First-principles data

hexagonal BaO (P6₃/mmc)
functional: HSE06
remark: doubtful: it includes the strain energy of another functional's geometry
heat of formation: -2.54 eV/atom
experiment: BaO (Fm-3m): formation enthalpy -133.4 kcal/mol (heat of oxidation per mole of metal)

orthorhombic La₂Co₃AgSi₄ (C222)
functional: PBEsol
heat of formation: -0.64 eV/atom

tetragonal Ni₄BC (P4/mmm)
functional: HSE06
heat of formation: 0.12 eV/atom

orthorhombic BiNbO₄ (Cmc2₁)
functional: SevenNet-0 (machine-learned potential)
heat of formation: -2.09 eV/atom